With PET-MAD-S 1.6 (machine-learned potential), we obtain for AlInAsSb (P3m1, No. 156) a ΔE_f of -0.29 eV per atom.

With GGA-PBE, we obtain for LiCoPO4 (I-4) (remark: doubtful: it includes the strain energy of another functional's geometry) a ΔE_f of -1.89 eV per atom.

Calculations on Al8CuRuMo2 (Pmm2, No. 25) with PET-OMAD-S (machine-learned potential) yield a ΔE_f of -0.11 eV per atom.

With WC, we obtain for Al4In2PAs5 (Cm, No. 8) (remark: doubtful: it includes the strain energy of another functional's geometry) a ΔE_f of -0.37 eV per atom.

With PBE+D3(BJ), we obtain for Si2CGe (P3m1) (remark: doubtful: it includes the strain energy of another functional's geometry) a ΔE_f of 0.33 eV per atom.

Calculations on GaB5N3P3 (P-6m2, No. 187) with rev-vdW-DF2 yield a ΔE_f of 0.14 eV per atom.

Calculations on Mo2WNb2 (R-3m, No. 166) with GGA-PBEsol yield a ΔE_f of -0.09 eV per atom.

Calculations on PtReS4 (P2/m, No. 10) with SevenNet-l3i5 (machine-learned potential) (remark: doubtful: it includes the strain energy of another functional's geometry) yield a ΔE_f of -0.28 eV per atom.